Ag<sub>2</sub>CuPSe<sub>4</sub>(110) [#82] by DFT-r2SCAN (remark: perhaps lowered by a distortion) → surface energy per unit area 0.35 J/m^2
Be<sub>3</sub>As<sub>2</sub> [#206], treated as non-magnetic by rev-vdW-DF2 → calculated minimum direct energy gap 0.76 eV
orthorhombic Ni5HoSi2 [Immm, orthorhombic] by DFT-r2SCAN (remark: 4f moments left out) → total magnetic moment per atom 0.00 μB/atom
Cs7BaHg4Ge4Te16 [C2] by HSEsol → crystal density 6.04 g/cc, energy relative to the most stable decomposition products 40 meV atom⁻¹